Calculated properties

Within DFT (PBE), GeNiPtSi (Pmc2₁) (remark: doubtful: it includes the strain energy of another functional's geometry) is found to have a heat of formation of -0.44 eV/atom. Within PET-MAD-S 1.6 (machine-learned potential), TaGa3 (I4/mmm) is found to have a heat of formation of -0.21 eV/atom. O₈PbSi₂Sn (Pm) was studied in DFT-LDA (remark: doubtful: it includes the strain energy of another functional's geometry), where its heat of formation equals -2.16 eV/atom. Within vdW-DF-cx, Na3AsS3 (R3c) is found to have a heat of formation of -0.98 eV/atom. HfN₃Nb₂ (I4/mmm) was studied in rev-vdW-DF2 (remark: doubtful: it includes the strain energy of another functional's geometry), where its heat of formation equals -1.55 eV/atom. ordered Cd₀.₈Hg₀.₂S (P3m1) was studied in DFT (PBEsol), where its heat of formation equals -0.53 eV/atom. Within PET-OMat-S (machine-learned potential), AsGa₂InP₂ (P3m1) is found to have a heat of formation of -0.31 eV/atom. Br₂ClCsPb (P4/mmm) was studied in DFT (PBE) (remark: doubtful: it includes the strain energy of another functional's geometry), where its heat of formation equals -1.41 eV/atom. C₅Si₃ (Cm) was studied in rev-vdW-DF2, where its heat of formation equals 0.63 eV/atom. Within RPBE, BaO₁₂P₄Sr (P2/m) (remark: doubtful: it includes the strain energy of another functional's geometry) is found to have a heat of formation of -2.09 eV/atom. NbSe₄W (P6̄m2) was studied in PBE+D3(BJ), where its heat of formation equals -0.69 eV/atom. Within PET-OMat-S (machine-learned potential), CoNi2Al3 (P21/m) is found to have a heat of formation of -0.63 eV/atom. BaO₆SrZr₂ (Cmmm) was studied in DFT (r2SCAN), where its heat of formation equals -3.58 eV/atom. CaO₆Pb₂Sr (Imm2) was studied in SevenNet-l3i5 (machine-learned potential), where its heat of formation equals -1.72 eV/atom. Within SevenNet-l3i5+D3(BJ) (machine-learned potential), ordered MoS₁.₂₅Se₀.₇₅ (Pm) (Pm ordered phase, 50% dissimilar pairs) is found to have a heat of formation of -0.88 eV/atom. Within optB88-vdW, Ti4AlC2As (P-6m2) (remark: doubtful: it includes the strain energy of another functional's geometry) is found to have a heat of formation of -0.86 eV/atom.